Calculations on Hf3S4Te2 in P-3m1 with DFT (LDA) yield a calculated band-gap energy of 0.00 eV.
Calculations on trigonal HfTi2Ir9 in P-3m1, no. 164 with PBEsol+DMFT yield a calculated band-gap energy of 0.00 eV.
Calculations on hexagonal Ca3As2P in P-62m, no. 189 with DFT (LDA) yield a calculated band-gap energy of 0.00 eV.
Calculations on VSeCl in C2/m (on the lattice of VSCl) with rVV10 yield a calculated band-gap energy of 0.00 eV.
With DFT-HSE06, we obtain for tetragonal Ag2GaBS4 in I-4, no. 82 a calculated band-gap energy of 2.85 eV.
Calculations on trigonal Zn5CdTe6 in P31m, no. 157 with GW (G0W0 from r2SCAN) yield a calculated band-gap energy of 2.29 eV.
Calculations on BaSrTe2 in P4/mmm (at 2 GPa) with GLLB-SC yield a calculated band-gap energy of 3.09 eV.
Calculations on hexagonal CsAlSi in P6_3/mmc, no. 194 with revPBE0 yield a calculated band-gap energy of 1.29 eV.
With HISS, we obtain for monoclinic In2BiSbSe4 in P2/m, no. 10 a calculated band-gap energy of 0.00 eV.
With DFT-PBEsol, we obtain for SrLi2Te2 in I4/mmm a calculated band-gap energy of 1.59 eV.
With r2SCAN+SOC, we obtain for trigonal MnTeF in P3m1, no. 156 (remark: not the ground state) a calculated band-gap energy of 0.00 eV.
When unstrained CuGaTe2 (chalcopyrite, I-42d) is measured, the band gap is 1.24 eV (direct). With DFT-r2SCAN, we obtain for chalcopyrite CuGaTe2 (+3% [100] uniaxial strain) a calculated band-gap energy of 0.65 eV.